Simulation summary

AlNiPd6 [No. 123] | PET-OMat-S (machine-learned potential) | cell volume per atom: 15 A^3/atom